Computed values

PBEsol+D3 predicts that Ga incorporated on the Si sublattice in orthorhombic tridymite (silicon dioxide) in C222₁ (doped with 25% gallium) has a cell spin magnetic moment of 1 Bohr magnetons and a maximum spin magnetic moment on a single atom of 0.198 Bohr magnetons.

DFT-PBE predicts that a neutral vacant Zn site in β′-AuZn (32-atom supercell, Au-rich conditions) has an E_form of 0.10 eV.

DFT-PBEsol gives HfZr3Mn8 in P3m1 a density of states within about 0.4 eV of the Fermi energy of 1.266 states/eV per atom, a spin polarization ratio near the Fermi energy of 12.93 %, a maximum spin magnetic moment on a single atom of 0.848 Bohr magnetons and an alloy formation enthalpy from the P63/mmc parent compounds ZrMn₂ and HfMn₂ of 0.390 meV per atom.

DFT-PBEsol predicts that a neutral vacant As site (next to 1 Ga and 3 In) in ordered In₀.₂Ga₀.₄Al₀.₄As in Cm (30-atom supercell) has a mean outward relaxation of the nearest neighbours around the defect of -0.325 Å and a maximum change in position of a host atom of 0.515 Å.

PET-OMAD-S+D3(BJ) (machine-learned potential) predicts that AlAs₃Ga₂ in Imm2 has a heat of formation of -0.29 eV/atom.

DFT-HSE06 predicts that a (010)-oriented surface of AlAs₂Ga₂N in Imm2 (thickness t = 7.7 Å) has a calculated minimum direct energy gap of 0.904 eV.

DFT-r2SCAN predicts that Pb incorporated on the Pt sublattice in NiPtSi₂ in P4mm (doped with 12.5% lead) has a density of states within about 0.4 eV of the Fermi energy of 0.374 states/eV per atom.

rev-vdW-DF2 predicts that BiGe₂Sb₃Te₈ in Pm has a calculated minimum direct energy gap of 0.305 eV.

PBE+D3(BJ) predicts that Pt3S2Se4 in P-3m1 has a density of states within about 0.4 eV of the Fermi energy of 0.232 states/eV per atom.

DFT-PBE predicts that the (001) surface of Mg3Ru2 in P4132 (5.2 Å film) has a work function φ of 3.39 eV.

PBE+D3 predicts that ordered InSb₀.₅P₀.₅ in P4̄m2 has a V/N of 31.0 Å^3/atom.

HSE03 gives an atomically thin sheet of NbSe₄W (remark: doubtful: the step to a band edge, which was taken from another method's bands, may not hold here) a calculated electronic band gap of 0.00 eV.

DFT-PBE predicts that a sheet of HfVS4 in P2/c (2 layers) has a net spin moment of 0.17 μ_B/atom.

DFT-PBE gives CGeSiSn in R3m a lattice constant a of 3.723 Å and a c of 38.04 Å.

PET-MAD-S 1.6 (machine-learned potential) predicts that the (111) surface of L12 ScIr3 in Pm-3m (9.0 Å film) has a surface energy per unit area of 2.25 J/m².

DFT-PBEsol predicts that a (010)-oriented surface of BiGe₂SbTe₅ in Cm (thickness t = 9.1 Å) has a work function φ of 4.61 eV.

DFT-r2SCAN predicts that O incorporated on the N sublattice (site 2 of 7) in Al₂N₇Sc₂Y₃ in R3m (1 of 21 replaced) has a lattice constant a of 3.229 Å, a c of 55.22 Å, a ⟨d_NN⟩ (dopant site, 6-fold coordination) of 2.312 Å and a ΔV_atom/V_atom of -0.053 %.

DFT-PBE predicts that AlCuRu in F4̄3m has a lattice constant a of 5.681 Å.

DFT-PBE gives a sheet of ZrPtSe4 a lattice constant a of 6.497 Å, a cell parameter along the b axis of 7.215 Å, a mean distance to the closest neighbouring atom of 2.574 Å, a height difference Δz between the highest and lowest atoms of 3.343 Å and an average distance from Zr to its 6 nearest neighbors of 2.692 Å.

DFT-r2SCAN gives Te incorporated on the P sublattice in aluminium phosphide in Imm2 (+0.8% (110) epitaxial strain, dopant fraction 1/16) (remark: doubtful: it includes the strain energy of another functional's geometry) a substitution energy of 1.59 eV.

DFT-PBEsol gives Al₃CoPtRh in Immm (remark: doubtful: a reported test of magnetic order or of stability may not show what is said of it) a lattice constant a of 4.034 Å, a cell parameter along the b axis of 6.426 Å and a c of 12.07 Å.

DFT-PBEsol predicts that the (10-10) surface of HfN in P63/mmc (10.8 Å film) has a mean distance to the closest neighbouring atom of 2.210 Å, a film thickness measured between the outermost atomic centers of 9.505 Å and a shortest interatomic distance of 2.166 Å.

PBE0 gives As incorporated on the S sublattice (site 1 of 2) in S₂Se₂SnZr in P3m1 (doped with 12.5% arsenic) a calculated largest gap near E_F of 0.596 eV and a calculated HOMO-LUMO gap of 0.000 eV.

DFT-PBEsol gives the (100) surface of TiTa2W3 in P2/m (5.6 Å film) a density of states within about 0.2 eV of the Fermi energy of 1.261 states/eV per atom.

DFT-PBEsol predicts that a neutral native Sc interstitial in Ba₂CuO₄Sc in P4/mmm (32-atom supercell) has a calculated largest gap near E_F of 0.761 eV and a calculated HOMO-LUMO gap of 0.761 eV.

DFT-r2SCAN gives ordered BaZr₀.₅Hf₀.₂₅Ti₀.₂₅O₃ in I4mm (remark: doubtful) a reciprocal of the direction-averaged inverse hole effective mass of 1.301 m0.

PBE+D3(BJ) predicts that a neutral vacant Se site (site 1 of 2) in S₂Se₂SnTi in P3m1 (24-atom supercell) has a mean outward relaxation of the nearest neighbours around the defect of 0.238 Å and a maximum change in position of a host atom of 0.244 Å.

DFT-PBE gives ordered HfSn₀.₅Ge₀.₅O₄ in Immm a V/N of 12.0 Å^3/atom.

rev-vdW-DF2 gives RuIr in R-3m a density of states within about 0.2 eV of the Fermi energy of 0.893 states/eV per atom and an average Fermi velocity of 7.188 10⁵ m/s.

DFT-r2SCAN gives a (001)-oriented surface of aluminium tantalate in C2/m (thickness t = 6.2 Å) (remark: doubtful: it includes the strain energy of another functional's geometry) a surface energy per unit area of 0.97 J/m².

DFT-r2SCAN predicts that the (10-10) surface of LiCl in P63mc (13.6 Å film) (remark: doubtful: it includes the strain energy of another functional's geometry) has a surface energy per unit area of 0.25 J/m².

DFT-PBE gives CdGeSrTe₄ in P4̄2m a lattice constant a of 8.396 Å, a c of 6.986 Å, a calculated density of 5.280 g/cm³, a mean distance to the closest neighbouring atom of 2.801 Å and a shortest interatomic distance of 2.640 Å.